First-principles data

- α-cristobalite SiO2(101) surface with 4.9 single silanol groups per nm², band of the C-C stretch of CH bonded to two C and Hf (the higher in wavenumber of 2 such; 4 modes per cell) at the reacting site after the step O-H* + HfCp2Me2 → O-Hf(C5H5)2Me* + CH4, 1.6 nm² per periodic cell: r2SCAN+rVV10 (remark: not checked against measurements; the product may have lower forms) surface-normal component of the infrared intensity per cell 1.0 km/mol